Computed values

SrZnOTe (space group #186), +1.5% biaxial strain in the (10-10) plane by HSE → calculated electronic band gap 2.69 eV
Y3AlHf2N4 (space group Cm) by r²SCAN+D3(BJ) → density ρ 7.655 g cm⁻³, average nearest-neighbor distance 2.239 Å, a 16.86 Å, length of lattice vector b 3.240 Å, unit-cell edge length c 5.701 Å, β angle of the conventional unit cell 100.2 degrees
ScGaAl (space group #51) by r²SCAN+SOC → formation enthalpy -0.57 eV atom⁻¹
NiAuSn₂ (space group #164) by r²SCAN → resistivity–mean free path product in the basal plane 9.320 10⁻¹⁶ Ω m², ρλ along the c-axis 14.24 10⁻¹⁶ Ω m²
ordered Ga₀.₆In₀.₄Bi (space group #119) by GGA-PBEsol → density of states N(E) averaged over approximately E_F ± 0.2 eV 0.130 states/eV per atom
Al₂O₃ (alumina) (space group #194), at 4 GPa by DD-r²SCANH → calculated electronic band gap 8.20 eV [measured: Al2O3 (phase not stated) at ambient pressure: band gap = 8.8 eV]
In4Ga3P3As4 (space group R3m), +3% uniaxial strain along [0001] by PET-OMat-S (machine-learned potential) (remark: without LO-TO splitting) → top zone-centre optical mode 324 cm^-1
CaCuGeSi₂ (space group #107), on the lattice of CaPtGeSi2 by r²SCAN → average nearest-neighbor distance 2.574 Å, ⟨d_NN⟩ (Cu site, 5-fold coordination) 2.415 Å